Calculated properties

- rhombohedral AsCr3Cu2S8 (R-3m): r2SCAN 3d-projected electron count per Cu site in the occupied bands 9.6, centroid of the occupied Cu 3d PDOS (E_F = 0) -2.07 eV, 3d-projected electron count per Cr site in the occupied bands 4.7, centroid of the occupied Cr 3d PDOS (E_F = 0) -2.24 eV, 4s-projected electron count per As site in the occupied bands 1.7, centroid of the occupied As 4s PDOS (E_F = 0) -11.16 eV
- orthorhombic CoGeMn2 (Imm2): r2SCAN elastic shear modulus 43.3 GPa, modulus of elasticity 115 GPa, lateral contraction ratio ν 0.33, density 7.65 g/cm^3, inverse volume compressibility 114 GPa, A_U 8.2